Compound  Space group  Functional  Result
LiReO4  I41/a, no. 88  r2SCANh  computed E_gap 4.9 eV
LiLu2O2(BO3)  Pbam, no. 55  HSE  electronic contribution to the dielectric constant 3.21; minimum optical phonon frequency at q = 0 -195 cm^-1; wavenumber of the highest vibrational mode at the Brillouin zone center with TO–LO splitting 1466 cm^-1